Computed values

- Si-I, C–N complex (CSi–NSi), charge 0, C3v symmetry: r²SCAN average N–Si bond length (3 bonds of the defect N, 64-site supercell, single k-point) 1.845 angstrom, average C–Si bond length (3 bonds of the defect C, 64-site supercell, single k-point) 1.908 angstrom, net integrated spin magnetization 1 μ_B
- 4H-SiC (P63mc), N on C's site next to a vacancy of Si, 4H polytype, charge -3, Cs symmetry: PBEsol at r2SCAN's lattice ⟨d(N–Si)⟩ over 3 Si neighbors of the defect N 1.767 angstrom